{"formula": "rutile-type CoF2", "xc": "r2SCAN+rVV10", "net magnetization [μ_B/atom]": 1.00}
{"formula": "RuRhBr6", "sg": "P-31m", "xc": "r2SCAN+rVV10", "net magnetization [μ_B/atom]": 0.13}
{"formula": "HgMnTe2", "sg": "P-4m2", "xc": "WC", "remark": "not the ground state", "net magnetization [μ_B/atom]": 1.24}
{"formula": "KLaFeBiO6", "sg": "F-43m", "xc": "PBEsol", "net magnetization [μ_B/atom]": 0.29}